Calculated properties

Formula & Case & Functional & Remark & Result \\
\hline
α-cristobalite SiO2(101) with 4.9 single silanols per nm² & reaction O-SiH(OH)2* + H2O → O-Si(OH)3* + H2 (co-reactant's ligand exchange; following O-H* + SiH(NMe2)3 → O-SiH(NMe2)2* + HNMe2 and then O-SiH(NMe2)2* + H2O → O-SiH(NMe2)(OH)* + HNMe2 and then O-SiH(NMe2)(OH)* + H2O → O-SiH(OH)2* + HNMe2; the grafted Si is bonded to one O of the surface), 1.63 nm² cell & HSE06-D3(BJ)//r2SCAN+rVV10 & - & calculated thin-slab band gap with surface states for the starting surface 7.79 eV; pre-reaction HOMO level of the slab relative to E$_{vac}$ -9.10 eV; pre-reaction slab LUMO (vs. vacuum) -1.31 eV; calculated electronic gap of the thin slab model with its surface states in the TS structure 6.38 eV; calculated energy gap of the reacted thin slab including surface states once any gaseous product has left 7.54 eV; position of the slab's highest filled level on the vacuum scale following the reaction and release of any volatile product -8.84 eV \\
Si(100)(2×1) with two Cl atoms per dimer (one on each Si) & etch step (*Si)2(*SiCl)SiCl + CF3(g) → (*Si)2SiCl(CF3) + *SiCl• (CF3• breaking the Si-Si dimer bond), in-plane cell area of 1.18 nm² & HSE06-D3(BJ)//r2SCAN+rVV10 & its k-points omit Γ, so the gap may be too wide & calculated electronic band gap of the thin slab prior to the step, with surface states included 1.95 eV; E$_{HOMO}$ (slab, before reaction, vs. vacuum) -6.55 eV; E$_{LUMO}$ (slab, before reaction, vs. vacuum) -4.60 eV; calculated thin-slab bandgap (transition state, surface states included) 1.37 eV; calculated thin-slab band gap including surface states with the products adsorbed 1.45 eV \\
amorphous Si$_3$N$_4$ with surface concentrations [F] = 4.3 nm⁻² and [NH] = 4.3 nm⁻² & etch step (*N)2(*NH)SiF + HF(g) + NH3(g) → (*N)(*NH)SiF2 + *NH + NH3(g) (HF breaking the Si-N back bond (to *N), with NH3 as the proton's relay), Si site with initial bond lengths Si-F 1.59 Å and Si-N 1.69, 1.80, 1.84 Å, breaking the 1.84 Å bond, 1.16 nm² cell & HSE06-D3(BJ)//r2SCAN+rVV10 & its edge-sharing tetrahedra may be unusually reactive; one patch of a glass that a learned potential made; one site of one small amorphous model; the surface is metastable, as it has a lower form & calculated thin-slab E$_{gap}$ incl. surface states after reaction and desorption of any volatile product 5.09 eV; highest occupied eigenvalue of the reacted slab, referenced to the vacuum level, with no gas-phase products present -7.11 eV; slab LUMO energy vs. vacuum after reaction, with any gas-phase product removed -2.02 eV \\